Computed values

Task: estimate the harmonic transition-state theory on rev-vdW-DF2 result for CH₂(ads) → CH(ads) + H(ads) on hexagonal MoSi₂(10-11) (Si termination) (remark: this method missed its lab check on barriers).
Answer: log10 of the forward rate constant in s⁻¹ (200 °C) 5.8, log10 of the forward rate constant in s⁻¹ (300 °C) 7.1, log10 of the forward rate constant in s⁻¹ (400 °C) 8.0 and log10 of the backward rate constant in s⁻¹ (300 °C, per site at unit coverages) 7.4

Q: What does harmonic transition-state theory on rev-vdW-DF2 give for the reaction CH3CH* + O* → CH3C* + OH* on Ru(10-11) (remark: this method missed its lab check on barriers)?
A: The log10 of the forward rate constant in s⁻¹ (200 °C, per site at unit coverages) is 4.4, the log10 of the forward rate constant in s⁻¹ (300 °C, per site at unit coverages) is 6.0, the log10 of the forward rate constant in s⁻¹ (400 °C, per site at unit coverages) is 7.2 and the log10 of the backward rate constant in s⁻¹ (300 °C, per site at unit coverages) is 2.8.

Q: What does harmonic transition-state theory on rev-vdW-DF2 give for decomposition of surface-bound CO into carbon and O adatoms on Mo(111) (remark: this method missed its lab check on barriers)?
A: The log10 of the forward rate constant in s⁻¹ (200 °C) is 6.4, the log10 of the forward rate constant in s⁻¹ (300 °C) is 7.5, the log10 of the forward rate constant in s⁻¹ (400 °C) is 8.3, the log10 of the backward rate constant in s⁻¹ (300 °C, per site at unit coverages) is -0.1 and the log10 of the reaction probability per collision from the gas (300 °C) is 0.0.

Q: What does harmonic transition-state theory on rev-vdW-DF2 give for the cleavage of adsorbed AlH₂(hfac) into surface-bound AlH₂ and hexafluoroacetylacetonate fragments on Rh(111) (hfac: hexafluoroacetylacetonate) (remark: this method missed its lab check on barriers; only an estimate, as no saddle converged)?
A: The log10 of the forward rate constant in s⁻¹ (200 °C) is 1.4, the log10 of the forward rate constant in s⁻¹ (300 °C) is 3.4, the log10 of the forward rate constant in s⁻¹ (400 °C) is 4.8 and the log10 of the reaction probability per collision from the gas (300 °C) is 0.0.

Task: estimate the harmonic transition-state theory on optB88-vdW//rev-vdW-DF2 result for the reaction ScBr3* + AlH2* → AlH2Br* + ScBr2* on Al/Sc-terminated Al3Sc(111) (remark: the same calculation in rev-vdW-DF2 missed its lab check on barriers).
Answer: log10 of the forward rate constant in s⁻¹ (200 °C, per site at unit coverages) -3.6, log10 of the forward rate constant in s⁻¹ (300 °C, per site at unit coverages) -0.8, log10 of the forward rate constant in s⁻¹ (400 °C, per site at unit coverages) 1.2 and log10 of the backward rate constant in s⁻¹ (300 °C, per site at unit coverages) 8.8

Q: What does harmonic transition-state theory on RPBE//rev-vdW-DF2 give for the reaction SiBr3* → SiBr2* + Br* on Si-terminated TaSi2(10-12)?
A: The log10 of the forward rate constant in s⁻¹ (200 °C) is 10.8, the log10 of the forward rate constant in s⁻¹ (300 °C) is 11.1, the log10 of the forward rate constant in s⁻¹ (400 °C) is 11.3 and the log10 of the backward rate constant in s⁻¹ (300 °C, per site at unit coverages) is 8.9.

Task: estimate the harmonic transition-state theory on RPBE//rev-vdW-DF2 result for the reaction Ir(MeCp)(chd)* → Ir(cyclo[CH2CHCHCHCHCH])(MeCp)* + H* on Ir(211) (chd: 1,3-cyclohexadiene) (remark: DFT didn't follow the whole path).
Answer: log10 of the forward rate constant in s⁻¹ (200 °C) 2.1, log10 of the forward rate constant in s⁻¹ (300 °C) 4.0, log10 of the forward rate constant in s⁻¹ (400 °C) 5.2 and log10 of the reaction probability per collision from the gas (300 °C) 0.0

Task: estimate the harmonic transition-state theory on r2SCAN+rVV10//rev-vdW-DF2 result for Si(CH₃)₂(a) → SiCH₃(a) + CH₃(a) on the nickel (111) surface (remark: the same calculation in rev-vdW-DF2 missed its lab check on barriers).
Answer: log10 of the forward rate constant in s⁻¹ (200 °C) 6.8, log10 of the forward rate constant in s⁻¹ (300 °C) 7.7, log10 of the forward rate constant in s⁻¹ (400 °C) 8.4 and log10 of the backward rate constant in s⁻¹ (300 °C, per site at unit coverages) 6.2

Q: What does harmonic transition-state theory on r2SCAN+rVV10//rev-vdW-DF2 give for CH₃NC* → CH₃N* + C* on Al-terminated γ-TiAl(110) (remark: the same calculation in rev-vdW-DF2 missed its lab check on barriers; the slab's lower magnetic state isn't used)?
A: The log10 of the forward rate constant in s⁻¹ (200 °C) is 4.6, the log10 of the forward rate constant in s⁻¹ (300 °C) is 6.1, the log10 of the forward rate constant in s⁻¹ (400 °C) is 7.1 and the log10 of the backward rate constant in s⁻¹ (300 °C, per site at unit coverages) is -2.2.

Q: What does harmonic transition-state theory on rev-vdW-DF2 give for the reaction CH3NCH* → CH3NC* + H* on Mo/N-terminated β-Mo2N(001) (remark: this method missed its lab check on barriers)?
A: The log10 of the forward rate constant in s⁻¹ (200 °C) is 9.0, the log10 of the forward rate constant in s⁻¹ (300 °C) is 9.8, the log10 of the forward rate constant in s⁻¹ (400 °C) is 10.3 and the log10 of the backward rate constant in s⁻¹ (300 °C, per site at unit coverages) is 8.0.

Q: What does harmonic transition-state theory on rev-vdW-DF2 give for the reaction cyclo[CH(SiI2)CHCHCHCH]* → cyclo[CH(SiI)CHCHCHCH]* + I* on Ni-terminated δ-Ni2Si(100) (axes b < a < c) (remark: this method missed its lab check on barriers)?
A: The log10 of the forward rate constant in s⁻¹ (200 °C) is 11.6, the log10 of the forward rate constant in s⁻¹ (300 °C) is 11.7, the log10 of the forward rate constant in s⁻¹ (400 °C) is 11.8 and the log10 of the backward rate constant in s⁻¹ (300 °C, per site at unit coverages) is 8.9.

Q: What does harmonic transition-state theory on r2SCAN+rVV10//rev-vdW-DF2 give for the decomposition of surface-bound CH₃CHO to surface-bound CH₃CO and hydrogen adatom on Cu(111) (remark: the same calculation in rev-vdW-DF2 missed its lab check on barriers)?
A: The log10 of the forward rate constant in s⁻¹ (200 °C) is 6.4, the log10 of the forward rate constant in s⁻¹ (300 °C) is 7.4, the log10 of the forward rate constant in s⁻¹ (400 °C) is 8.1, the log10 of the backward rate constant in s⁻¹ (300 °C, per site at unit coverages) is 7.6 and the log10 of the reaction probability per collision from the gas (300 °C) is -4.1.

Q: What does harmonic transition-state theory on RPBE//rev-vdW-DF2 give for the reaction tmm* → CH2C(CH)CH2* + H* on Al-terminated RuAl(100) (tmm: trimethylenemethane)?
A: The log10 of the forward rate constant in s⁻¹ (200 °C) is -3.4, the log10 of the forward rate constant in s⁻¹ (300 °C) is -0.6, the log10 of the forward rate constant in s⁻¹ (400 °C) is 1.4 and the log10 of the backward rate constant in s⁻¹ (300 °C, per site at unit coverages) is 4.9.

Task: estimate the harmonic transition-state theory on optB88-vdW//rev-vdW-DF2 result for the reaction cyclo[C(CH2CH3)CH2CH2CHCH]* → EtCpH* + H* on Si-terminated NiSi2(111) (EtCpH: 1-ethylcyclopentadiene) (remark: the same calculation in rev-vdW-DF2 missed its lab check on barriers; the barrier may be too low, as DFT didn't follow the whole path).
Answer: log10 of the forward rate constant in s⁻¹ (200 °C) 1.4, log10 of the forward rate constant in s⁻¹ (300 °C) 3.4, log10 of the forward rate constant in s⁻¹ (400 °C) 4.8 and log10 of the backward rate constant in s⁻¹ (300 °C, per site at unit coverages) 5.4

Q: What does harmonic transition-state theory on rev-vdW-DF2 give for the surface step cyclo[CH₂CH₂CH₂CH₂CHCH]* → cyclo[CH₂CH₂CH₂CHCHCH]* + H* on the Si-terminated C54-TiSi₂(111) surface (remark: this method missed its lab check on barriers)?
A: The log10 of the forward rate constant in s⁻¹ (200 °C) is 4.2, the log10 of the forward rate constant in s⁻¹ (300 °C) is 5.9, the log10 of the forward rate constant in s⁻¹ (400 °C) is 7.1, the log10 of the backward rate constant in s⁻¹ (300 °C, per site at unit coverages) is 7.7 and the log10 of the reaction probability per collision from the gas (300 °C) is -5.1.

Q: What does harmonic transition-state theory on rev-vdW-DF2 give for CH₂NH₂* dissociation to CHNH₂* + H* on Si-terminated IrSi(011) (cell axes ordered b < a < c) (remark: this method missed its lab check on barriers)?
A: The log10 of the forward rate constant in s⁻¹ (200 °C) is 6.9, the log10 of the forward rate constant in s⁻¹ (300 °C) is 8.1, the log10 of the forward rate constant in s⁻¹ (400 °C) is 8.9 and the log10 of the backward rate constant in s⁻¹ (300 °C, per site at unit coverages) is 9.5.

Q: What does harmonic transition-state theory on r2SCAN+rVV10//rev-vdW-DF2 give for dissociation of adsorbed SiFI₂ into SiI₂* and F* on Si-terminated Mo₃Si(110) (remark: the same calculation in rev-vdW-DF2 missed its lab check on barriers)?
A: The log10 of the forward rate constant in s⁻¹ (200 °C) is 0.5, the log10 of the forward rate constant in s⁻¹ (300 °C) is 2.6, the log10 of the forward rate constant in s⁻¹ (400 °C) is 4.1 and the log10 of the backward rate constant in s⁻¹ (300 °C, per site at unit coverages) is 6.7.

Task: estimate the harmonic transition-state theory on r2SCAN+rVV10//rev-vdW-DF2 result for dissociation of adsorbed SiH₃I into SiH₂I* and H* on Si-terminated CoSi₂(111) (remark: the same calculation in rev-vdW-DF2 missed its lab check on barriers; the saddle is mainly another motion than the bond's breaking).
Answer: log10 of the forward rate constant in s⁻¹ (200 °C) 10.2, log10 of the forward rate constant in s⁻¹ (300 °C) 10.6, log10 of the forward rate constant in s⁻¹ (400 °C) 10.8, log10 of the backward rate constant in s⁻¹ (300 °C, per site at unit coverages) -0.6 and log10 of the reaction probability per collision from the gas (300 °C) -1.8

Task: estimate the harmonic transition-state theory on optB88-vdW//rev-vdW-DF2 result for the decomposition of surface-bound CHCHCO to surface-bound CCHCO and hydrogen adatom on Co(0001) (remark: the same calculation in rev-vdW-DF2 missed its lab check on barriers).
Answer: log10 of the forward rate constant in s⁻¹ (200 °C) 8.1, log10 of the forward rate constant in s⁻¹ (300 °C) 9.0, log10 of the forward rate constant in s⁻¹ (400 °C) 9.6 and log10 of the backward rate constant in s⁻¹ (300 °C, per site at unit coverages) 8.9

Q: What does harmonic transition-state theory on RPBE//rev-vdW-DF2 give for the reaction NiCp(NO)* → Ni(Cp)* + NO* on Ni/Si-terminated NiSi(111)?
A: The log10 of the forward rate constant in s⁻¹ (200 °C) is 9.5, the log10 of the forward rate constant in s⁻¹ (300 °C) is 10.1, the log10 of the forward rate constant in s⁻¹ (400 °C) is 10.5, the log10 of the backward rate constant in s⁻¹ (300 °C, per site at unit coverages) is 4.1 and the log10 of the reaction probability per collision from the gas (300 °C) is 0.0.